Computed values

CaMg5As4 in P-3m1 / HSE (remark: without LO-TO splitting) / highest phonon wavenumber at q = 0 (without LO–TO splitting) 288 cm-1
Ca2Rh3Co2B4 in Fmmm / GGA-PBEsol (remark: without LO-TO splitting) / highest phonon wavenumber at q = 0 (without LO–TO splitting) 722 cm-1